Task: estimate the r2SCAN+rVV10 result for HCl adsorbed on fluorinated monoclinic HfO2(001), with 7.6 bridging F per nm² (coverage 0.95 per nm², reacted: split into Cl (on Hf) and H (on O), 1 Cl-H bond opened) (remark: one of several forms of this termination; the surface is metastable, as it has a lower form).
Answer: shortest bond from adsorbate Cl to surface Hf 2.44 Å and shortest bond from adsorbate H to surface O 0.97 Å